Within harmonic transition-state theory on RPBE//rev-vdW-DF2, HCOOH* dissociation to CHOH* + O* at the (101̄5) surface of ruthenium is found to have a log10 of the rate constant of the forward reaction in s⁻¹ at 200 °C of 3.7, a log10 of the rate constant of the forward reaction in s⁻¹ at 300 °C of 5.3, a log10 of the rate constant of the forward reaction in s⁻¹ at 400 °C of 6.4, a log10 of the reverse reaction rate per site in s⁻¹ at unit coverages and 300 °C of -0.5 and a log10 γ at 300 °C, γ = reaction probability per gas-surface collision of -7.6.